First-principles data

Crystal  Symmetry  System  Theory  Remark  Result
orthorhombic Hf1 S3 Sn1  Pnma, #62  Hf_Sn center  hybrid DFT (HSE06)  -  double donor level (2+/+) above E_v 1.25 eV; double donor level (2+/+) below E_c 0.42 eV
Li3BO3  P21/c  Ce on Li's site, site 4e at 0.01 0.23 0.48  hybrid DFT (HSE06)  -  triple donor level (3+/2+) above E_v 0.65 eV; triple donor level (3+/2+) below E_c 6.62 eV; double donor level (2+/+) above E_v 4.86 eV; double donor level (2+/+) below E_c 2.41 eV; donor level (+/0) above E_v 5.02 eV; donor level (+/0) below E_c 2.25 eV
bixbyite In2O3  Ia-3  C on O's site next to Ga on In's site  PBE0  -  transition level (4+/3+) above E_v 2.55 eV; triple donor level (3+/2+) above E_v 2.66 eV
orthorhombic As1 Cd1 P1 Si1  I212121, #24  V_P center  hybrid DFT (HSE06)  further charges may be stable  transition level (3+/+) above E_v 0.21 eV; transition level (3+/+) below E_c 1.63 eV; donor level (+/0) above E_v 0.67 eV; donor level (+/0) below E_c 1.18 eV; acceptor level (0/-) above E_v 0.79 eV; acceptor level (0/-) below E_c 1.06 eV
tetragonal Pt1 Ru1 Sn2 Ta2  I-42d, #122  Sb_Sn center  r2SCAN with HSE06 band edges  further charges may be stable  donor level (+/0) above E_v 1.44 eV; donor level (+/0) below E_c 0.01 eV
cubic Al1 As4 In3  P-43m, #215  C_As center  r2SCAN+rVV10 with HSE06 band edges  -  acceptor level (0/-) above E_v 0.04 eV; acceptor level (0/-) below E_c 0.99 eV
Pr2(HPO3)3·H2O  P21/c  C on O's site, site 4e at 0.34 0.12 0.8  r2SCAN with HSE06 band edges  4f levels left out  donor level (+/0) above E_v 3.09 eV; donor level (+/0) below E_c 4.34 eV; transition level (0/2-) above E_v 4.62 eV; transition level (0/2-) below E_c 2.81 eV
BiTaO4  Pnna  Ta vacancy  r2SCAN with HSE06 band edges  -  transition level (3-/5-) above E_v 2.37 eV; transition level (3-/5-) below E_c 2.08 eV
monoclinic hafnium oxide  -  (V_O + V_Hf) complex  hybrid DFT (HSE06)  v_Hf–v_O(-4) may not be converged  transition level (3-/4-) above E_v 5.63 eV; transition level (3-/4-) below E_c 0.06 eV
Y2Hf2O5Se2  I4/mmm  Se vacancy  r2SCAN with HSE06 band edges  further charges may be stable  double donor level (2+/+) above E_v 1.48 eV; double donor level (2+/+) below E_c 1.62 eV; donor level (+/0) above E_v 2.11 eV; donor level (+/0) below E_c 0.99 eV
θ-alumina  C2/m, #12  (H_i + V_O) complex  hybrid DFT (HSE06)  the atom fills the vacancy  transition level (3+/+) above E_v 1.92 eV; transition level (3+/+) below E_c 4.65 eV; transition level (+/-) above E_v 5.41 eV; transition level (+/-) below E_c 1.16 eV
Rb3Ac2BiS6  C2/m  Bi on Ac's site  DD-RSH-CAM  -  transition level (0/4-) above E_v 3.27 eV; transition level (0/4-) below E_c 1.07 eV
open-framework Si (Si24)  Cmcm  interstitial Si  hybrid DFT (HSE06)  -  donor level (+/0) above E_v 0.43 eV; donor level (+/0) below E_c 0.61 eV
LaAg3P2S8  C2/c  interstitial H  DD-RSH-CAM  -  transition level (+/-) above E_v 2.34 eV; transition level (+/-) below E_c 1.32 eV
monoclinic gallium oxide  -  (Ti_Ga + N_O) complex  hybrid DFT (HSE06)  -  double donor level (2+/+) above E_v 1.38 eV; double donor level (2+/+) below E_c 2.80 eV; donor level (+/0) above E_v 1.75 eV; donor level (+/0) below E_c 2.43 eV
CdAlSbTe  R3m  Pm on Cd's site  hybrid DFT (HSE06)  further charges may be stable; 4f levels left out  transition level (+/-) above E_v 1.73 eV; transition level (+/-) below E_c 0.04 eV
BeGeN2  I-42d  N vacancy  r2SCAN with HSE06 band edges  -  donor level (+/0) above E_v 3.13 eV; donor level (+/0) below E_c 1.33 eV; acceptor level (0/-) above E_v 3.83 eV; acceptor level (0/-) below E_c 0.63 eV
orthorhombic beryllium silicon nitride  Pna21, #33  N_i center  r2SCAN with HSE06 band edges  -  double donor level (2+/+) above E_v 0.84 eV; double donor level (2+/+) below E_c 5.66 eV; donor level (+/0) above E_v 2.39 eV; donor level (+/0) below E_c 4.11 eV; acceptor level (0/-) above E_v 3.50 eV; acceptor level (0/-) below E_c 3.00 eV
rhombohedral Cd1 Ga1 Sb1 Se1  R3m, #160  V_Sb center  r2SCAN+rVV10 with HSE06 band edges  further charges may be stable  transition level (+/-) above E_v 0.31 eV; transition level (+/-) below E_c 0.66 eV; transition level (-/3-) above E_v 0.74 eV; transition level (-/3-) below E_c 0.23 eV
aragonite-type lead carbonate  -  Pb_i center  r2SCAN with HSE06 band edges  further charges may be stable  transition level (4+/2+) above E_v 0.34 eV; transition level (4+/2+) below E_c 4.29 eV; transition level (2+/0) above E_v 3.21 eV; transition level (2+/0) below E_c 1.42 eV
3C-gallium phosphide  -  (S_P + S_P) complex  DFT (r2SCAN)  the host may rearrange around S_P–S_P(0)  transition level (2+/0) above E_v 1.36 eV
SrAgScSe3  Pnma  Se vacancy, site 4c at 0.12 0.25 0.87  r2SCAN with HSE06 band edges  further charges may be stable  transition level (2+/0) above E_v 0.23 eV; transition level (2+/0) below E_c 1.46 eV
monoclinic bismuth telluride (Bi2Te3)  C2/m, #12  Sb_Te center, Wyckoff site 4i, x = 0.43, y = 0, z = 0.14  r2SCAN+rVV10 with HSE06 band edges  -  donor level (+/0) above E_v 0.54 eV; donor level (+/0) below E_c 0.00 eV
bixbyite yttrium oxide  -  Ge_Y center, site 8a: 0 0 0  r2SCAN with HSE06 band edges  -  transition level (+/-) above E_v 3.61 eV